Computed values

We ran r²SCAN on the CaBi4O9 (111) surface [P2/c] and found that its ionization potential is 6.60 eV.